Computed values

Q: What does PET-MAD-S 1.6 (machine-learned potential) give for YScCSe [P6₃mc]?
A: The bulk modulus is 100 GPa.

Q: What does PBEsol give for SrCuIrGe₂ [I4̄m2]?
A: The bulk modulus is 91 GPa.

Task: estimate the PBEsol result for Ag₃BiS₄ [I4̄2m].
Answer: bulk modulus 63 GPa

Q: What does PBEsol give for VTiSiGe3 [C2]?
A: The bulk modulus is 144 GPa.